Calculated properties

According to GFN1-xTB (tight binding), W2S3Se (Cm) has a calculated smallest direct gap of 1.972 eV.